DFT results

SnGeO4 in I4_1md, No. 109, +1.5% biaxial strain in the (001) plane / revPBE+D3 / electron effective mass: 0.14 m0
AlIn2P2As in Cm, No. 8 / PBEsol / volume: 24.4 Å³ per atom
V2SeS in Pmmn, +1.6% biaxial strain in the (010) plane / PET-OMAD-S (machine-learned potential) / volume: 14.3 Å³ per atom
silica in P3_121, No. 152, +2.4% biaxial strain in the (0001) plane / r²SCAN / strain energy: 3.939 meV/atom / direction-averaged in-plane stress σip (positive for tension): 1.943 GPa